DFT results

We ran HSE06-D3(BJ)//r2SCAN+rVV10 with a CCSD(T) cluster correction on the etch step (*Si)SiF3 + H2O2(g) → *Si(OH) + SiF3(OH)(g) (H2O2 breaking the last Si-Si back bond; once the site has reacted with 2 HF) on (111) surface of silicon with one H atop every top-layer Si atom (1.15 nm² supercell) (remark: not checked against measurements) and found that its adsorption energy before reaction (negative if bound) is -0.26 eV, its reaction energy (from the separated reactants to the separated products) is -5.35 eV, its reaction energy (from the separated reactants to the adsorbed products, before desorption) is -5.79 eV and its desorption energy of the gaseous product is 0.44 eV.
We ran HSE06-D3(BJ)//r2SCAN+rVV10 with a ωB97M-V cluster correction on the etch step (*O)SiF3 + HCl(g) → *OH + SiClF3(g) (HCl breaking the last Si-O back bond; once the site has reacted with 2 HF) on F-terminated α-cristobalite SiO2(101) (4.9 F nm⁻²) (cell area 1.63 nm²) (remark: not checked against measurements) and found that its adsorption energy before reaction (negative if bound) is -0.25 eV, its reaction energy (from the separated reactants to the separated products) is 0.50 eV, its reaction energy (from the separated reactants to the adsorbed products, before desorption) is 0.08 eV and its desorption energy of the gaseous product is 0.42 eV.